1. a-SiO₂ surface terminated by 4.1 Si-CH₃ nm⁻², reaction Mo(CO)6 → Mo(CO)5* + CO, 1.45 nm² surface unit cell: optB88-vdW//r2SCAN+rVV10 (remark: not checked against measurements; may include the release of crowding strain; one patch of a glass that a learned potential made; the slab may have a lower form) reaction energy with the products still adsorbed, referenced to the separated reactants 0.29 eV, reaction energy between isolated reactants and isolated products 0.57 eV, product desorption energy 0.28 eV
2. amorphous HfO2 with 6.7 OH per nm², reaction [C4H9S]* + HfCl4 → Cl* + [C4H9S]HfCl3 at a full inhibitor layer of butanethiol (bound by BuSH + OH* → C4H9S* + H2O; 3.3 per nm²), 1.19 nm² cell, gas at 10 Pa: transition-state theory on rev-vdW-DF2//r2SCAN+rVV10 (remark: not checked against measurements; from a constrained structure, not a true saddle; one patch of a glass that a learned potential made; the products lie above the transition state; with estimated vibrations) log10[k(250 °C)/s⁻¹] for the adsorbed precursor state reacting 2.9
3. entrance-channel complex of the gas-phase MoOCl₃ + BH₃ → MoH(BH₂O)Cl₃ addition, spin-1/2 state: PW6B95-D3(BJ)//ωB97X-D3(BJ) (remark: not checked against measurements) 298 K enthalpy referenced to the isolated reactants -104.1 kJ mol⁻¹
4. non-crystalline In-Zn oxide of metal composition In:Zn = 1:1, O atom (bonded to 2 In and 2 Zn at 1.91 to 2.12 Å), quenched structure 1, no defects: r2SCAN meta-GGA (remark: such values missed their lab check; a learned potential made the glass) ¹⁷O C_Q -1.54 MHz, asymmetry parameter η of the electric field gradient tensor 0.66
5. Pca2₁ HfO₂ with 6.25% In on cation sites, compensated by vacancies on 1.56% of O sites, film orientation (001), 0% biaxial strain, Hf₃₀In₂O₆₃ simulation cell, one quasi-random structure: r2SCAN+rVV10 average Bader charge per In atom 2.01 e, average Bader charge per Hf atom 2.73 e, average Bader charge per O atom -1.36 e
6. reaction Al(N(CH3)2)3* + Ti(N(CH3)2)2Cl2* → Al(N(CH3)2)3Cl* + Ti(N(CH3)2)2Cl* on Al-terminated γ-TiAl(110): optB88-vdW//rev-vdW-DF2 (remark: the same calculation in rev-vdW-DF2 missed its lab check) transition-state energy relative to the separately adsorbed reactants 1.48 eV
7. freestanding Al₂O₃ thin film with (100) surfaces and 6 cation layers derived from the bulk θ structure (C2/m), orientation given for a 11.8 × 2.9 × 5.6 Å bulk cell, uncapped film at its equilibrium in-plane lattice constants, areas referred to the as-cut film: r2SCAN+rVV10 (remark: not checked against measurements) surface energy γ (mean of both faces) 0.97 J m⁻², energy relative to the bulk α (corundum, R-3c) phase 240.9 meV per cation, energy of the crystal that it was cut from relative to the bulk α (corundum, R-3c) phase 76.9 meV per cation, size of the vacuum-level shift from one face to the other 0.00 eV
8. gas-phase reaction GeHBr3 → GeBr3 + H: PBE0-D3(BJ) Ge-H bond distance to the departing ligand in the reactant complex 1.520 Å, total Wiberg-Mayer bond order to the leaving ligand 0.87, relaxed bond stiffness (inverse compliance) of the bond being cleaved 279 N/m, net Bader charge on the leaving group in the reactant -0.26 e, electronic bond dissociation energy without fragment relaxation 314 kJ mol⁻¹
9. LiRhGa₂ (Fm3̄m, #225), structure optimized with r2SCAN: r2SCAN meta-GGA ⟨v_F⟩ 9.59 ×10⁵ m/s
10. substitutional Ru on the Ti site in amorphous Ti₄₇N₃₃O₂₀, site-averaged: RPBE on r2SCAN geometries (remark: not checked against measurements; a learned potential made the glass; sites were chosen for an easy hop of the host's atom) defect-pair binding energy with a neighbouring V_Ti (positive: attractive, negative: repulsive) -0.42 eV, vacancy exchange barrier with a neighboring Ti vacancy 1.08 eV, ΔE_a vs Ti self-diffusion, vacancy hop (barrier difference − binding) 0.55 eV
11. amorphous InGaZnO4 (cooled at 270 K/ps), Zn atom (bonded to 4 O; 1.85 Å from the defect) at an O vacancy (charge +2; the missing O was bonded to 1 In and 2 Zn; nearest metals Zn at 1.9 Å, Zn at 2.3 Å, In at 2.4 Å, Zn at 3.3 Å and In at 3.3 Å): HSE06 on r2SCAN geometries (remark: such values missed their lab check; a learned potential made the glass) ⁶⁷Zn quadrupolar coupling constant C_Q 34.5 MHz
12. B₂H₆ on 1 ML fcc-site H preadsorbed on Ru(0001), molecular adsorption, coverage 0.99 nm⁻²: r2SCAN+rVV10 minimum non-bonding separation of adsorbate H from surface Ru 3.21 Å, largest change in B-H bond length on adsorption 0.004 Å
13. wurtzite AlN, N on the Al site, charge -2, spin 1, about Cs symmetry, nucleus: Al with 4 N at 1.88 to 1.89 Å, 4.47 Å from the atom with the most spin, mean of 2 alike: PBEsol on HSE06 geometries ²⁷Al quadrupolar coupling constant -0.88 MHz, Voronoi atomic spin population ρ 0.003 electrons
14. elementary step CCC* → C2* + C* on RhAl(110) with mixed Al/Rh termination: rev-vdW-DF2 TS bond distance of the cleaving C–C bond 2.01 Å, abs(ν_imag) at the TS, rigid slab 420 1/cm, Bader charge on the adsorbate in the transition state (net) -1.81 e, ΔZPE‡ (forward) -0.07 eV
15. Si(001)-(2×1)-H surface with the in-plane lattice strained +1.5% from its unstrained value, reaction H* + H* → H2(g) (recombinative desorption) with one atom from each of two neighbouring top atoms that aren't dimerised (SiH-H and SiH-H), surface cell area 2.44 nm²: transition-state theory on r2SCAN+rVV10 (remark: this method missed its lab check on barriers; a lower path may exist) base-10 logarithm of the barrier-crossing rate constant in s⁻¹ at 400 °C -4.5, base-10 logarithm of the barrier-crossing rate constant in s⁻¹ at 600 °C 0.1, base-10 logarithm of the barrier-crossing rate constant in s⁻¹ at 800 °C 3.0, base-10 logarithm of the barrier-crossing rate constant in s⁻¹ at 1000 °C 5.0
16. B19 MoPt, DFT-r2SCAN optimised structure, b_0 < a_0 < c_0: r2SCAN meta-GGA ⟨v_F⟩ 5.50 ×10⁵ m/s
17. LaRh₃Si₂ (P6/mmm, #191): LAK (remark: not checked against measurements; the lattice has imaginary phonons at 295 K in one or more functionals) ballistic conductance per unit area across the (0001) plane 0.660 ×10¹⁵ S/m², ballistic conductance per unit area across the (101̄0) plane 0.236 ×10¹⁵ S/m², ballistic conductance per unit area across the (112̄0) plane 0.236 ×10¹⁵ S/m², ballistic conductance per unit area across the (101̄1) plane 0.559 ×10¹⁵ S/m², ballistic conductance per area, mean over all planes 0.415 ×10¹⁵ S/m²
18. the gas-phase dissociation SiH(CF3)⁻ → Si(CF3)⁻ + H: ωB97M-V//ωB97X-D3(BJ) (remark: not checked against measurements) dissociation energy D_0 3.19 eV
19. dissociative electron attachment to gas-phase SnCl₂I yielding SnCl₂⁻ + I: CCSD(T)//ωB97X-D3(BJ) (remark: not checked against measurements) thermodynamic energy threshold E_thr at 0 K -0.90 eV
20. amorphous Si3N4 with 4.3 NH2 and 4.3 NH per nm², reaction N-H* + Ta(NtBu)(NMe2)3 → N-Ta(NHtBu)(NMe2)3* (Ta(NtBu)(NMe2)3 = (tert-butylimido)tris(dimethylamido)tantalum), 1.16 nm² cell: HSE06-D3(BJ)//r2SCAN+rVV10 (remark: r2SCAN+rVV10 missed its lab check on barriers; its edge-sharing tetrahedra may be unusually reactive; one patch of a glass that a learned potential made; the slab has a lower form) ΔE‡ relative to the separated reactants -0.54 eV
21. interstitial O in non-crystalline Ga-Zn oxide of metal ratio Ga:Zn = 1:2, site forming a peroxide in charge state 0, one O bonded to Ga (1.90 Å) and Zn (2.08 Å), the other to two Zn (1.92 and 1.98 Å): DD-PBE0 (remark: a learned potential made the glass; not checked against measurements, and a related check on crystals missed; one site in one model) transition level (0/−2) below E_c 1.55 eV, transition level (0/−2) above E_v 2.22 eV
22. Ge4Se3S (P-1), Cl on Se's site, an ordered alloy, on the 2i site with 3 Ge neighbours at a mean 2.56 Å, with the pure elements as reservoirs: rev-vdW-DF2 with HSE06 band edges (remark: not checked against measurements) formation energy (E_F = E_g/2) -0.31 eV, preferred defect charge q with the electron chemical potential at mid-gap 1 e
23. orthorhombic Pca2_1 HfO₂ with Al and Sc on 3.12% and 3.12% of the cation sites and compensating V_O on 1.56% of the O sites, zero stress, one Hf₃₀AlScO₆₃ SQS supercell, coherent switching path through the t-phase: r2SCAN+rVV10 mean anion displacement between the two polarization states, relative to the cations 0.536 Å, path-averaged effective charge of an anion -1.93 e
24. bare W(110) surface versus an amorphous Si₃N₄ surface with 4.3 NH₂ per nm² and 4.3 NH per nm², initial uptake of MoCl5 after the inhibitor CF3COOH (100 Pa; a full layer wherever it stays), partial pressure of the precursor: 10 Pa: transition-state theory on r2SCAN+rVV10 (no better than guessing on published processes) (remark: this method missed its lab check on sticking probabilities; first steps on ideal surfaces, not a film's selectivity; one patch of a glass that a learned potential made; the slab has a lower form; this approach missed its lab check on selectivity; uptake on Si3N4 is rough; uptake on W(110) is rough) log10[uptake rate on W(110) / uptake rate on Si₃N₄] at 250 °C 19.9, log10[uptake rate on W(110) / uptake rate on Si₃N₄] at 400 °C 15.9